DFT results

crystal & symmetry & functional & result \\
\hline
Sb3Te2 & R-3m & r²SCAN+rVV10 & γ (most stable face and termination) 0.29 J/m²; work function Φ for the most stable facet and termination 4.29 eV \\
BeHgSe$_2$ & I-42d, no. 122 & hybrid DFT (HSE06) & calculated minimum direct band gap 1.90 eV; calculated band gap including spin-orbit coupling 1.80 eV \\
ordered Sr$_{0.125}$Ca$_{0.875}$Sn$_2$O$_5$ & Fmm2, no. 42 & hybrid DFT (HSE06) & calculated bandgap 3.18 eV \\
filled skutterudite Ru$_4$LaAs$_{12}$ & Im-3, no. 204 & DFT (r2SCAN) & crystallographic density D$_x$ 7.67 g/cc; E$_{hull}$ (compound itself excluded from the hull) -20 meV/atom; cohesive energy (E$_{coh}$) 4.30 eV atom⁻¹; DOS at the Fermi level 0.40 per eV per atom \\
Nb$_2$CeSr$_2$N$_6$ & I4/mmm, no. 139 & DFT (r2SCAN) & formation enthalpy -1.46 eV atom⁻¹ \\
Ni4Ta2O9 & Pbcn & DFT (r2SCAN) & crystallographic density D$_x$ 7.79 g/cc; E$_{hull}$ (compound itself excluded from the hull) 14 meV/atom; cohesive energy (E$_{coh}$) 6.08 eV atom⁻¹ \\
BiAlCdTe(11-20) & R3m, no. 160 & DFT (r2SCAN) & IP 4.95 eV \\
La$_2$SrTe$_4$ & I-42d, no. 122 & hybrid DFT (HSE06) & calculated bandgap 1.93 eV \\
ordered CdSiAs$_{0.5}$P$_{1.5}$(11-1) & C2, no. 5 & band alignment in G0W0 (on r²SCAN's bands) & G0W0 ionization potential 6.08 eV; EA (G0W0) 4.08 eV; G0W0 driving force for photocatalytic hydrogen evolution at pH 7 -0.05 eV; G0W0 driving force for oxygen evolution at pH 7 0.82 eV; lesser of the water reduction and oxidation margins at pH 7 from G_0W_0 band edges of the most stable face -0.05 eV \\
MoZn$_7$Mg$_{24}$Te$_{32}$ & P-42m, no. 111 & r²SCAN+rVV10 & K$_0$ 41 GPa \\
AuSi$_{15}$C$_{16}$ & Cm, no. 8 & DFT (r2SCAN) & G 177 GPa; tensile modulus 419 GPa \\
AlRhGe & P2$_1$/m, no. 11 & DFT (r2SCAN) & crystallographic density D$_x$ 6.79 g/cc; E$_{hull}$ (compound itself excluded from the hull) 292 meV/atom; DOS at the Fermi level 0.43 per eV per atom \\